{"formula": "amorphous SiO2 with 4.1 OH per nm²", "case": "reaction C6H12BO3* + H* → C6H13BO3 at a full inhibitor layer of pinacolborane (bound by HBpin + H* → BC6H12O2* + H2; 2.8 per nm²), 1.45 nm² cell", "xc": "rev-vdW-DF2//r2SCAN+rVV10", "remark": "r2SCAN+rVV10 missed its lab check on layers' densities and losses; one patch of a glass that a learned potential made; the reference surface relaxed to a lower form; the slab has a lower form", "activation energy Ea [eV]": 1.62, "ΔE_rxn (adsorbed products) [eV]": 1.28, "ΔE_rxn (separated products) [eV]": 1.91, "energy cost of desorbing the volatile by-product [eV]": 0.63}